Calculated properties

At the rev-vdW-DF2 level, chlorine abstraction from CpTiCl3* by AlCl3* yielding CpTiCl2* and AlCl4* on the Al-terminated (110) surface of Al3Ti (remark: a lower path, on which other bonds change too, may exist) shows a Ti-Cl bond length in the transition state (breaking bond) of 3.05 angstrom, a d$_{TS}$(Cl-Al), forming bond of 3.19 angstrom, an imaginary frequency of the transition state (magnitude, rigid slab) of 58 cm^-1, a Q$_{ads}$^TS (Bader, net) of -2.30 e and a zero-point energy contribution to the forward activation barrier of 0.00 eV.

At the rev-vdW-DF2 level, the surface reaction Ti(CH$_3$)Cl$_3$* + AlH$_2$* → Ti(CH$_3$)Cl$_2$* + AlH$_2$Cl* on the Al-terminated γ-TiAl(110) surface shows a Ti-Cl bond length in the transition state (breaking bond) of 3.50 angstrom, a d$_{TS}$(Cl-Al), forming bond of 2.31 angstrom, an imaginary frequency of the transition state (magnitude, rigid slab) of 65 cm^-1, a Q$_{ads}$^TS (Bader, net) of -2.11 e and a zero-point energy contribution to the forward activation barrier of -0.01 eV.

At the rev-vdW-DF2 level, the reaction TiCl4* → TiCl3* + Cl* on Si-terminated C54-TiSi2(111) precovered with 5.9 Cl per nm² (1.36 nm² surface supercell) (remark: the surface itself rearranges) shows a Ti-Cl bond length in the transition state (breaking bond) of 3.37 angstrom, an imaginary frequency of the transition state (magnitude, rigid slab) of 33 cm^-1, a Q$_{ads}$^TS (Bader, net) of -0.68 e and a zero-point energy contribution to the forward activation barrier of -0.02 eV.